Calculations on the dissociation step Mo(NH₃)I₂(ad) → MoI₂(ad) + NH₃(ad) on β-Mo₂N(001) with mixed Mo/N termination with optB88-vdW//rev-vdW-DF2 (remark: the same calculation in rev-vdW-DF2 missed its lab check; the barrier may be far too high, as the path may not begin at the reactant's lowest pose) yield an activation energy (E_a) relative to the adsorbed reactant state of 0.74 eV.
With r2SCAN meta-GGA, we obtain for a Zn atom (bonded to 4 O; to 5 O without the defect; 3.08 Å from the defect) at an O vacancy holding one H (charge -1; as H on metal; the missing O was bonded to 2 In and 2 Zn; nearest metals In at 2.2 Å, In at 2.3 Å, Zn at 2.4 Å, Ga at 2.9 Å and Zn at 3.0 Å) in amorphous In-Ga-Zn oxide (In:Ga:Zn = 2:1:3) (remark: not checked against measurements; a learned potential made the glass; it may ionize in a larger cell; metals trap two of the electrons, and in HSE06 such forms are almost never as stable as charge +1; without the cell's charged background, about 0.2 eV higher per unit of positive charge; with the core hole its sign may differ) an initial-state Zn 1s binding energy relative to the average for zinc in the defect-free film of 0.42 eV and an initial-state chemical shift of the Zn 1s XPS binding energy from the same atom's defect-free value of 0.41 eV.
With RPBE on r2SCAN geometries, we obtain for a recoiling O atom in hafnium(IV) oxide (HfO₂) (baddeleyite-type monoclinic phase with a < b < c and β = 99°, 192-atom cell, T = 0 K, one run, primary knock-on atom bonded to 3 Hf, launched with 27.1 eV at ~3° off [100] and 34° from head-on with a bonded neighbour, aimed to miss the O atom 2.8 Å ahead by 1.1 Å) (remark: not checked against measurements) a stored energy E_stored of the displacement damage after structural relaxation of 4.77 eV.
Calculations on a Cl atom (in C6H18ClSb2Si2; bonded to Sb) of the adsorbed product of the step O-SbCl2* + Sb(SiMe3)3 → O-SbCl(Sb(SiMe3)2)* + SiMe3Cl (earlier: SbCl3 binds at O-H and loses Cl as HCl) on (101) face of alpha-cristobalite SiO₂ carrying 4.9 hydroxyls per square nanometre as single silanols (at a coverage of 0.61/nm²) with HSE06 ΔSCF on r2SCAN+rVV10 geometries (remark: its lab check passed, but had no case like this; the product may have lower forms; less sure, as electrons probably drifted into a level that the hole pulls down) yield a Cl 2p3/2 BE (vs. E_vac of the adsorbate-free surface, one-point calibration to experiment) of 204.28 eV.
With r2SCAN+rVV10, we obtain for the •Si≡Si3 defect near the Al₂O₃/Si(001) interface (0.5 Å into the Si from interface 2, the lower (001) face of Si against Al2O3, total charge 0, reaction: Si-F + H2O → Si-OH + HF) (remark: one path at one site in one model; not checked against measurements) an initial-state energy relative to the isolated neutral passivated site and gas-phase H₂O of -0.57 eV, a transition state (TS) energy with the non-interacting neutral passivated defect and H₂O gas molecule as the reference of 0.76 eV and a product-state energy referenced to the isolated neutral passivated defect and gaseous H₂O of -0.25 eV.
With r2SCAN meta-GGA, we obtain for cobalt replacing aluminum (CoAl) in gold dialuminide (AuAl₂) (space group Fm3̄m, #225) a QTAIM atomic charge q(Co) of 0.31 e, a Co magnetic moment of 1.97 μB, a relaxation volume of -1.1 Å^3, a nearest Co–Au separation of 2.64 Å and a nearest Co–Al separation of 2.88 Å.
Calculations on an O vacancy with added H near the interface of amorphous La2O3 on amorphous SiO2 (3.1 Å into the amorphous La2O3 from interface 1) with HSE06 hybrid DFT (remark: one site in one model; this method missed its lab check) yield an isotropic 139La hyperfine parameter at the most spin-polarized atom in charge state 0 of 144.5 MHz.
With DD-r2SCAN, we obtain for the sulfur-vacancy pair (SN–VGa) in α-gallium mononitride (most stable geometry for each charge state) (remark: the spin is unsure; not checked against measurements) a P_min (q = +1, E_F at VBM), lowest principal value of the elastic dipole tensor P_ij (P > 0 for expansion) of 7.1 eV, a middle eigenvalue of the elastic dipole tensor, charge state +1, E_F at the valence band maximum (positive for lattice expansion) of 16.7 eV and a highest principal component of the elastic dipole tensor, P_max (charge state +1, Fermi level at the valence band maximum, positive for expansion of the host) of 16.7 eV.